Calculated properties

We ran a collision-limit estimate on PBE0-D3(BJ) on the gas-phase reaction Ir(EtCp)(chd) → Ir(EtCp) + chd (chd: 1,3-cyclohexadiene) (remark: not checked against measurements) and found that its log10 of an upper bound on the high-pressure rate constant in s⁻¹ at 200 °C is -29.5, its log10 of an upper bound on the high-pressure rate constant in s⁻¹ at 300 °C is -20.5 and its log10 of an upper bound on the high-pressure rate constant in s⁻¹ at 400 °C is -14.3.

We ran PBE0-D3(BJ) on gaseous Ga(NH2)(NMe2)2 and found that its μ is 0.68 D, its HOMO level is -5.73 eV, its computed energy difference between the LUMO and the HOMO is 5.33 eV, its zero-point energy (ZPE) is 496.4 kJ/mol, its standard absolute molar entropy, 298 K is 462 J/(mol K) and its ω of the strongest IR band (harmonic) is 2964 1/cm.

When an O atom (bonded to 1 In and 3 Zn; to 1 In and 4 Zn without the defect; 3.40 Å from the defect) at interstitial H (charge +1; as a hydroxyl; nearest metals Zn at 2.3 Å, Zn at 2.3 Å, Zn at 2.5 Å, Zn at 2.5 Å and In at 2.6 Å) in amorphous In-Zn oxide (In:Zn = 1:3) is calculated with r²SCAN (remark: not checked against measurements; a learned potential made the glass; without the cell's charged background, about 0.2 eV higher per unit of positive charge; with the core hole its sign may differ), the initial-state O 1s core-level binding energy shift relative to the O average in the defect-free film is 0.17 eV and the O 1s binding energy shift in the initial-state approximation, relative to the same atom without the defect is 0.05 eV.

We ran HSE on an O vacancy with added H near the interface of amorphous Al2O3 on amorphous In3GaZn2O8 (1.3 Å into the amorphous In3GaZn2O8 from interface 1) (remark: one site in one model; a nearby site is lower; a lower state of another sort isn't counted; a lower structure may be missing; the passivant doesn't stay bonded at the defect; includes a wider rearrangement of the stack; not checked against measurements) and found that its E<sub>B</sub>, positive when bound, relative to interstitial H 5.3 Å deep in amorphous In<sub>3</sub>GaZn<sub>2</sub>O<sub>8</sub>, E<sub>F</sub> = E<sub>VBM</sub> of amorphous In<sub>3</sub>GaZn<sub>2</sub>O<sub>8</sub> is -0.19 eV, its binding energy relative to interstitial H 5.3 Å into amorphous In<sub>3</sub>GaZn<sub>2</sub>O<sub>8</sub>, bound positive, midgap Fermi level of amorphous In<sub>3</sub>GaZn<sub>2</sub>O<sub>8</sub> is -0.19 eV and its H binding energy relative to interstitial H 5.3 Å into a-In<sub>3</sub>GaZn<sub>2</sub>O<sub>8</sub>, positive if bound, E<sub>F</sub> at the CBM of a-In<sub>3</sub>GaZn<sub>2</sub>O<sub>8</sub> is -0.19 eV.

When the wet-etch step in which HF in water breaks the Ga-P bond of the GaP cluster model Ga(OH)<sub>2</sub>(H<sub>2</sub>O)-PH<sub>2</sub> (2 additional explicit waters, etchant concentration 1 mol/L, via initial coordination of the entering group to the metal) is calculated with LC-ωPBE-D3(BJ)/SMD//B3LYP-D4 (remark: this method missed its lab check; in ωB97M-V/SMD it lies below a neighboring minimum, so is no barrier from that side; includes the metal's uptake of water; the metal may hold too few waters), the relative Gibbs energy of TS3 (Ga-P scission, 25 °C, separated reactants = 0) is -13.5 kJ/mol.

We ran r²SCAN ΔSCF on r²SCAN+rVV10 geometries on an O atom (in C9H10O2Ru; bonded to C) of reacted RuCpEt(CO)2 (inserted into a surface Si-N bond) on amorphous Si<sub>3</sub>N<sub>4</sub> with NH<sub>2</sub> and NH surface densities of 4.3 and 4.3 nm⁻², respectively (adsorbed at an areal density of 0.86/nm²) (remark: its lab check passed, but had no case like this; one small patch, and a learned potential made the glass; the surface is metastable, as it has a lower form; other products may be lower) and found that its binding energy E<sub>b</sub> of the oxygen 1s level with respect to the vacuum level of the surface without adsorbates (calibrated to one measured line) is 536.28 eV.

We ran rev-vdW-DF2//r²SCAN+rVV10 on HfCl4 adsorbed on a full inhibitor layer of butylphosphonic acid (bound by BuPO3H2 + OH* → PC4H10O3* + H2O; 4.5 per nm²), less one molecule per cell, on hydroxylated monoclinic ZrO<sub>2</sub>(-111) facet bearing 4.5 bridging OH groups per square nanometer (1.33 nm² supercell) (remark: not checked against measurements; a better pose may have been missed; includes a rearrangement of the surface; the reference layer relaxed to a lower form) and found that its molecular adsorption energy, E(surface + molecule) − E(surface) − E(molecule) is -0.42 eV.

When a substrate-free Hf<sub>0.5</sub>Zr<sub>0.5</sub>O<sub>2</sub> film with a thickness of 6 cation layers, cut parallel to the (001) plane of the polar Pca21 crystal (polar axis c, Hf and Zr in alternate planes, 1×2 cell, with 2 × (OH⁻ added on the positive face and H⁺ added on the negative face), doped with 1 Si for Hf per 53 Å² cell, dopants in the middle layers) is calculated with r²SCAN+rVV10 (remark: not checked against measurements; the doped film is only metastable; sensitive to the arrangement of H; the k-mesh can miss a band edge), the IP of the P+ surface is 7.01 eV, the ionization potential of the negatively polarized surface is 4.94 eV, the depth of the conduction band minimum below the vacuum level of the positive polar face is 3.83 eV, the electron affinity χ of the negatively poled surface is 1.76 eV and the computed band gap (counting any surface states) is 3.2 eV.

When the reaction [C2H3O2]* + AlMe3 → Me* + [C2H3O2]AlMe2* (AlMe3 = trimethylaluminium) at a full inhibitor layer of acetic acid (bound by AcOH + OH* → C2H3O2* + H2O; 5.4 per nm²) on amorphous Al<sub>2</sub>O<sub>3</sub> surface bearing 7.2 OH groups per nm² (1.11 nm² supercell, gas pressure 10 Pa) is calculated with transition-state theory on HSE06-D3(BJ)//r²SCAN+rVV10 (remark: not checked against measurements; from a constrained structure, not a true saddle; one patch of a glass that a learned potential made; the reference layer relaxed to a lower form; the slab has a lower form; with estimated vibrations), the log10 of the first-order rate constant for reaction of the adsorbed species, in s⁻¹, at 250 °C is -6.9.

When an ordered monolayer of the carboxylic acid C7H6O2 (R-COOH → RCOO* + ½ H2, R = phenyl) on unmodified copper (111) (grafting density 3.64 molecules/nm², 1 per simulation cell) is calculated with BEEF-vdW on rev-vdW-DF2 geometries (remark: this kind of calculation missed its lab check; such changes were mostly too negative), the coating-induced work function change is -0.93 eV.

When an N atom (bonded to 1 Al at 1.91 Å and 3 Ga at 1.94 to 1.97 Å; 3.2 Å from the defect's centre; 6.1 Å into the Al0.25Ga0.75N from the interface at the N face (000-1) of Al0.25Ga0.75N) at an N vacancy (charge +1; 6.1 Å into the Al0.25Ga0.75N from the interface at the N face (000-1) of Al0.25Ga0.75N) in a stack of Al<sub>2</sub>O<sub>3</sub>-on-Al<sub>0.25</sub>Ga<sub>0.75</sub>N heterostructure with (0001) substrate orientation is calculated with HSE (remark: one small model of the interface; the glass has partly ordered), the ground-state N partial charge from intrinsic atomic orbitals is -0.90 e.

We ran ωB97M-V//ωB97X-D3(BJ) on gaseous Mo(O2CH)⁻ (anion of: (formato)molybdenum) (remark: a ground state's spin is unsure) and found that its ground-state multiplicity is 7.

We ran r²SCAN+rVV10//rev-vdW-DF2 on the reaction CHNH* → HCN* + H* on Si-terminated tetragonal WSi2(112) (remark: the same calculation in rev-vdW-DF2 missed its lab check) and found that its activation energy from the adsorbed reactant is 1.13 eV.

When the gas-phase dissociative ionization e⁻ + ZnMe(StBu) → Zn(StBu) + CH3⁺ + 2 e⁻ is calculated with B2GP-PLYP-D3(BJ)//ωB97X-D3(BJ) (remark: not checked against measurements), the 0 K thermochemical threshold energy is 12.81 eV.

When a Sc-on-Al antisite defect (Sc<sub>Al</sub>) in ScAl (#221) is calculated with r²SCAN (remark: it's magnetic in only some functionals), the defect relaxation volume (216-site supercell) is 13.3 Å3, the minimum interatomic distance between the defect atom and Sc is 2.99 Å, the Q<sub>Bader</sub>(Sc), defect atom is 1.04 e and the local magnetic moment of the Sc defect atom, positive when parallel to the cell's total moment is 0.63 μB.

We ran harmonic transition-state theory on optB88-vdW//rev-vdW-DF2 on the reaction Al(N(CH3)2)2(EtCp)* → Al(N(CH3)2)2* + (EtCp)* on Al/Ni-terminated NiAl(110) (remark: the same calculation in rev-vdW-DF2 missed its lab check on barriers; an earlier saddle may be higher) and found that its log10 of the rate constant of the forward reaction in s⁻¹ at 200 °C is 5.9, its log10 of the rate constant of the forward reaction in s⁻¹ at 300 °C is 7.3, its log10 of the rate constant of the forward reaction in s⁻¹ at 400 °C is 8.4, its log10 of the reverse rate constant in s⁻¹ at 300 °C, per site at unit coverages is 8.4 and its log10 γ at 300 °C, γ = reaction probability per gas-surface collision is 0.0.